Calculated properties

initially bare rutile SnO2(110), after adsorbing 0.8 HBr per nm² (1.29 nm² cell) was studied in r²SCAN+rVV10 (remark: from a provisional projection; sensitive to the slab's thickness), where its bond-averaged Br-Sn ICOHP for added Br atoms with Sn coordination number 1 equals -4.70 eV and its average Br–Sn ICOBI of added Br atoms coordinated to 1 Sn equals 0.70.

An O atom (neighbours Ga at 1.90 Å (which has 4 O), Zn at 2.06 Å (4 O), In at 2.10 Å (4 O), In at 2.29 Å (5 O); 2.2 Å from the defect) at an O vacancy (charge +2; the missing O was bonded to 2 In, 1 Ga and 1 Zn; nearest metals In at 2.1 Å, Zn at 2.3 Å, Ga at 2.5 Å, In at 2.7 Å and In at 3.4 Å) in amorphous phase of In-Ga-Zn-O with 4:2:3 cation stoichiometry (1 eV broadening, energies calibrated against the measured ZnO peak) was studied in r²SCAN with half a core hole (remark: such values missed their lab check; a learned potential made the glass), where its rising-edge energy at 0.25 Mb in the O K-edge absorption spectrum equals 531.85 eV, its centroid energy of the O K-edge absorption spectrum between 528 and 548 eV equals 538.69 eV, its O K-edge XAS peak position (1st of 4 peaks) equals 534.5 eV, its O K-edge XAS peak position (peak 2 of 4) equals 536.5 eV, its photon energy at the 3rd of 4 O K-edge absorption maxima equals 539.1 eV and its position of the 4th of 4 absorption peaks at the O K edge equals 542.4 eV.

Within optB88-vdW//rev-vdW-DF2, the reaction Mo(CH2CHCH2)Cp(CO)2* + H* → Mo(CH2CHCH2)(CO)2* + CpH* on Mo(110) precovered with 11.4 H per nm² (in-plane cell area 1.75 nm²) (remark: the same calculation in rev-vdW-DF2 missed its lab check on clean surfaces' barriers; the barrier may be too high, as the path starts above the reactants' lowest state; only an estimate, as no saddle converged; the clean surface's cell may differ in width; the clean surface's value is doubtful; it binds differently on the clean surface) is found to have a ΔEa,app (covered − clean), with gas-phase reference states of 1.78 eV.

Within RPBE//rev-vdW-DF2, the elementary step CHNH* → CH* + NH* on the Al-terminated D0₂₃-ZrAl₃(110) slab (remark: not checked against measurements) is found to have a reaction energy with each species adsorbed separately of -0.87 eV.

Within r²SCAN+rVV10//rev-vdW-DF2, cyclo[CCH(O)CH2CH2CCHCHCH2] adsorbed on Rh(100) (remark: the same calculation in rev-vdW-DF2 missed its lab check) is found to have a ΔEf (vs. H₂O(g), CH₄(g), H₂(g)) of 7.07 eV.

An O atom (bonded to 2 In, 1 Ga and 1 Zn at 1.90 to 2.30 Å) in amorphous phase of In-Ga-Zn-O with 3:1:1 cation stoichiometry (no defects, quench #5) was studied in LAK on r²SCAN geometries (remark: such values missed their lab check; a learned potential made the glass; the sign means little, as η is near 1), where its ¹⁷O quadrupolar coupling constant C_Q equals -2.24 MHz.

Within r²SCAN+rVV10, one O atom on free-standing graphene with a four-atom hole (one C and its three neighbours) whose 6 rim atoms each carry one H (at the top of the permeation barrier) is found to have a highest harmonic wavenumber of the guest with the sheet frozen of 641 1/cm, a 2nd highest harmonic vibrational frequency of the guest (sheet fixed) of 311 1/cm and a harmonic vib. freq. of the guest (3rd highest, fixed host) of 241 1/cm.

Within r²SCAN, a near-interface oxygen vacancy in the a-Al₂O₃/ZnO(11-20) stack (5.3 Å deep in the a-Al₂O₃ layer measured from interface 2, bonded to 3 Al) (remark: one site in one model; shallow levels aren't counted; a nearby site is lower; a lower state of another sort isn't counted; a lower structure may be missing) is found to have a defect charge q stable over the whole ZnO bandgap of 2 e.

Within r²SCAN, the scandium–gallium complex (Sc_Al–Ga_Al) in wurtzite AlN (in the q = 0 charge state) is found to have an Al Bader charge (mean of 2 atoms, 3.9 Å from defect centre) of 2.42 e, a Bader charge on a single N atom at 4.3 Å from the defect centre of -2.41 e, an Al Bader charge (mean of 4 atoms, 4.5 Å from defect centre) of 2.41 e and a Bader charge on a single Al atom at 6.2 Å from the defect centre of 2.41 e.

Within HSE, the silicon–oxygen complex (Si_Ga–O_P) in zinc-blende GaP (charge -1, spin 1/2, about C1 symmetry, nucleus: O with 1 Si at 1.60 Å and 1 Ga at 1.94 Å, part of the defect, 2.87 Å from the atom with the most spin) (remark: this charge is never the stable one; rough, as it's sensitive to the k-mesh) is found to have an isotropic hyperfine parameter a for ¹⁷O of -8.11 MHz and a ¹⁷O dipolar hyperfine coupling T (A∥ = a_iso + 2T) of -3.05 MHz.

Within PBEsol with a finer k-mesh on r²SCAN+rVV10 geometries, a w-Al₀.₆₇Sc₀.₃₃N(0001) capacitor (Mo(110) electrodes, shorted, V = 0) (8 cation planes thick, ordered alloy with zigzag chains of the rarer cation, bcc Mo strained to fit the film, abrupt single-domain model, polarized from bottom to top, with one N vacancy in the layer of cation plane 6 from the bottom, one per 83 Å², neutral cell) (remark: not checked against measurements) is found to have an uncorrected vacancy formation energy referenced to N₂ at 0 K of 4.17 eV.

A surface F atom (bonded to Hf, and to Ti of the adsorbate; level with the adsorbate-free surface's top heavy atom; one of 2 alike) beside intact adsorbed TiCl4 on monoclinic HfO₂ (-111) surface after fluorination (18.3 × 10¹⁴ F atoms/cm²) (adsorbed at an areal density of 0.76/nm²) was studied in r²SCAN on r²SCAN+rVV10 geometries (remark: the surface is metastable, as it has a lower form; partly dissociated, with a bond stretched by over 18%; a bond of the surface opens), where its ground-state q_Bader(F) equals -0.72 e, its Bader charge of F with the core hole (hole charge included) equals -0.01 e and its CLS_max − CLS_min for F 1s over like atoms (initial state) equals 0.17 eV.

An In atom (bonded to 4 O; 3.34 Å from the defect) at an O vacancy (charge 0; the missing O was bonded to 3 Ga; nearest metals Ga at 2.2 Å, Ga at 2.3 Å, Ga at 2.3 Å, Zn at 2.8 Å and Ga at 3.1 Å) in amorphous phase of In-Ga-Zn-O with 1:4:1 cation stoichiometry was studied in LAK on r²SCAN geometries (remark: such values missed their lab check, which had only other elements; a learned potential made the glass; includes a lasting rearrangement of the glass), where its ¹¹⁵In NQCC (C_Q) equals -134 MHz.

The magnesium–carbon complex (Mg_Ga–C_O) in β-Ga₂O₃ in C2/m, no. 12 (q = +2, S = 1/2, O site (3 Ga neighbors, d_avg = 1.91 Å) and Ga site (6 O neighbors, d_avg = 2.00 Å), point group ~C1) was studied in HSE, where its sum of C atomic spin populations equals 0.65 electrons, its sum of Ga atomic spin populations equals 0.08 electrons, its sum of Mg atomic spin populations equals 0.01 electrons and its sum of O atomic spin populations equals 0.26 electrons.

Within r²SCAN+rVV10, the band of the symmetric Mo-O stretch of O bonded to Mo and Ru (one mode per cell) at the reacting site before the step MoO2Cl* → MoO2* + Cl* (earlier: MoO2Cl2 dissociates at its bond to Cl) on pristine Ru(0001) (in-plane cell area of 1.0 nm²) is found to have a mean bond length ⟨r⟩ of the stretching bonds of 1.778 Å and an axial component of the bond's Cartesian interatomic force constant of 28.6 eV/Å².

a Pca2_1 ZrO₂ (100) slab in vacuum (6 cation layers) (polar axis c, 1×2 cell, bare, doped with 1 N for O and 1 F for O per 51 Å² cell, dopants in the second cation layer) was studied in PBEsol on r²SCAN+rVV10 geometries (remark: not checked against measurements; the doped film is only metastable), where its energy of solution of N from HF and NH₃, releasing H₂O equals 1.642 eV per N and its doping-induced change in the vacuum level difference (dopant-side surface minus opposite surface) equals -0.30 eV.

A Zn atom (bonded to 4 O at 1.90 to 2.09 Å; 3.2 Å from the defect's centre; 1.8 Å into the amorphous InGaZnO4 from the interface) at an O vacancy with added F (charge +1; 4.0 Å into the amorphous InGaZnO4 from the interface) in a stack of SiO₂ on InGaZnO₄ (both amorphous, model 2) was studied in PBEsol ΔSCF on HSE06 geometries (remark: atoms' shifts narrowly missed their lab check; one small model of the interface; includes a wider rearrangement of the stack; atoms move off their sites), where its Zn 2p binding energy shift with respect to the same atom without the defect equals -0.02 eV, its ΔEB^initial(Zn 2p) vs. the same atom without the defect equals -0.06 eV and its final-state relaxation contribution to the Zn 2p BE shift vs. the same atom with no defect equals 0.04 eV.

Within ωB97M-V/SMD//B3LYP-D4, the oxidation of the Si–C bond of the SiC or SiCO cluster model SiF₃–CH₂SiH₃ by CH₃C(O)OOH (aq) (3 additional explicit water molecules, 1 M etchant, stepwise oxidation) (remark: this method missed its lab check; probably too high, as this functional overestimates saddles with a long O-O bond) is found to have a Gibbs energy of the second transition state relative to the separated reactants (C-O forms, Si-C breaks and O-O breaks, 25 °C) of 127.6 kJ/mol.

A free-standing 0.78 nm thick (10-10) film of Cu2Al3 in P-3m1 (7 atomic layers, both faces Al-terminated) was studied in r²SCAN (remark: not checked against measurements), where its energy ΔE above the bulk crystal at T = 0 K with Al metal as the reservoir for atoms in excess of stoichiometry equals 0.335 eV per atom and its surface energy per nominal area at 0 K (excess atoms referenced to Al metal) equals 1.45 J m-2.

one cobalt atom on an unsupported 1H-MoSe₂ monolayer with two neighbouring columns of selenium removed was studied in RPBE on r²SCAN+rVV10 geometries (remark: not checked against measurements; the path didn't fully converge; assumes that the spin changes freely; leaving the opening costs more), where its through-plane migration barrier across the sheet from the landing site equals 0.95 eV and its Eb for penetration through the sheet, from the most stable site equals 1.07 eV.

An O atom (neighbours Zn at 1.96 Å (which has 4 O), In at 2.11 Å (5 O), In at 2.17 Å (4 O), In at 2.37 Å (6 O); 2.52 Å from the defect) at an O vacancy (charge +2; the missing O was bonded to 4 In; nearest metals In at 2.2 Å, In at 2.3 Å, In at 2.4 Å, In at 2.8 Å and Zn at 3.2 Å) in amorphous In-Zn mixed oxide with a molar In-to-Zn ratio of 1:1 was studied in LAK with a full core hole on r²SCAN geometries (remark: such values missed their lab check; a learned potential made the glass), where its O K-edge onset energy relative to that of the same atom in the defect-free cell equals 0.70 eV and its O K-edge XANES centroid shift (same atom, with defect minus without) equals -0.41 eV.

A Zn atom (bonded to 4 O at 1.94 to 2.15 Å) in amorphous phase of In-Ga-Zn-O with 5:1:6 cation stoichiometry (no defects, quench #5) was studied in LAK on r²SCAN geometries (remark: such values missed their lab check; a learned potential made the glass), where its electric quadrupole interaction constant C_Q(⁶⁷Zn) equals 22.0 MHz.

Within harmonic transition-state theory on RPBE//rev-vdW-DF2, the reaction TiCpCl3* → Ti(cyclo[CCHCHCHCH])Cl3* + H* on Si-terminated C54-TiSi2(111) precovered with 13.9 H per nm² (in-plane cell area 1.36 nm²) (remark: the surface itself rearranges; the layer rearranges into a higher form than its reference, and a lower one may exist; may include a further rebuilding of the surface; no saddle was found on the path; may be too fast, as any rise to the separated fragments isn't counted; the reactant is unbound in this method, so this means little) is found to have a log10 of the rate constant of the forward reaction in s⁻¹ at 200 °C of -5.4, a log10 of the rate constant of the forward reaction in s⁻¹ at 300 °C of -2.2 and a log10 of the rate constant of the forward reaction in s⁻¹ at 400 °C of 0.0.

The reaction Si-CH3 + HBr → Si-Br + CH4 of one molecule with one Si-CH3 bond in Si₂₂C₂₂O₃₃H₆₆ model of organosilicate glass (SiCOH) with a methyl-to-silicon ratio of 1 (for one representative 1.84 Å Si–C bond, attacked Si coordinated by 3 O and 1 C, leaving C by 3 H and 1 Si, at 109°, 112° and 112° to the breaking bond) was studied in r²SCAN+rVV10 (remark: the glass is a bond-switching model), where its ZPE correction to the energy of the reactant complex (relative to the isolated molecule and pristine glass) equals 0.05 eV, its zero-point energy (ZPE) contribution to the transition state energy, referenced to the isolated molecule and the empty glass equals 0.08 eV and its ΔE_ZPE for the reaction of the free gas with the empty glass, with the by-product removed to the gas phase equals 0.08 eV.